hybrid DFT (HSE06) run on Sc2BeP2Te [P-6m2] finished: calculated lowest direct bandgap = 2.242 eV
DFT (PBE) run on NbTaC2 [R-3m] finished: D(E) averaged from about 0.4 eV below to about 0.4 eV above EF = 0.340 states/eV per atom
revPBE run on W3S4Se2, 2D sheet (remark: doubtful) finished: ionization potential = 5.1 eV
DFT (PBE) run on AgRb4Cl5 [Immm] finished: electron effective mass = 0.57 m₀
DFT (LDA) run on VAuO2 [R-3m], spins alternating (0001) planes (remark: doubtful: it includes the strain energy of another functional's geometry) finished: energy difference E − EFM (reference initialized as FM) = 1.88 meV per V atom
DFT (PBE) run on Al10Ni3Rh2 [P4/mmm], +1.5% biaxial strain in the (001) plane finished: calculated bandgap = 0.0 eV
PBE+U run on Ni2Mn2Li3O8 [P-1] finished: calculated k-mesh bandgap (can be wider than the actual bandgap, values under 0.1 eV given as 0) = 0.00 eV
GW (G0W0@PBE) run on Ga2AlP2As [P3m1], at 4 GPa finished: calculated lowest direct bandgap = 2.474 eV